H at an interstitial site near the interface between (001)-oriented silicon and its SiO2 overlayer in model 2, Δz = 1.9 Å into Si from interface 2, 2 Si bonded in the +1 state, 1 Si in the -1 state by HSE (remark: one site in one model; this method missed its lab check; includes rebonding) => energy level above the valence band of silicon for a vertical change of charge state from 0 to -1 1.25 eV, relaxation energy after the vertical transition from charge 0 to -1 0.43 eV, ΔQ (0/-1) 7.0 amu^½ Å